First-principles data

1. La2MoSTe4 (space group Pm): rev-vdW-DF2 density 6.590 g/cm³, mean distance to the nearest neighbour 2.895 Å, mean distance from Mo to its 5 nearest neighbours 2.860 Å